Calculated properties

1. Ga4Li2PtRh (R-3m), neutral carbon at an interstitial site (C_i), 32-atom cell: DFT (PBE) density of states within about 0.4 eV of the Fermi energy 0.302 states/eV per atom
2. Li (Fm-3m), (110) surface, 9.2 Å film: DFT (r2SCAN) density of states within about 0.2 eV of the Fermi energy 0.528 states/eV per atom
3. Br3CaMgPSn (Pmmm): SCAN ΔE_f -1.24 eV atom⁻¹
4. ZrO2 (Pca21), (100) surface, 10.6 Å film: DFT (LDA) electron affinity (EA) 3.70 eV; vs lab value: ZrO2 (phase not stated): electron affinity 2.07 eV
5. Sn3N2P2 (P21/m), Se substituting for P (5-fold site), 1 in 8: DFT (PBEsol) density of states within about 0.4 eV of the Fermi energy 0.133 states/eV per atom
6. cubic Laves phase CaPd2, neutral calcium vacancy (V_Ca), 24-atom cell, Pd-rich: SevenNet-l3i5 (machine-learned potential) formation energy E_f 0.09 eV
7. Cl2I2Ta (Immm), neutral iodine vacancy (V_I) (site 2 of 2), 30-atom cell: rev-vdW-DF2 total magnetic moment per cell 1 μB, largest atomic spin magnetic moment 0.217 μB
8. Pt2GeSi, (100) film, about 8 Å thick ({110} on the underlying tetragonal axes), with Ta for the outermost Ge: DFT (PBEsol) density of states within about 0.2 eV of the Fermi energy 0.444 states/eV per atom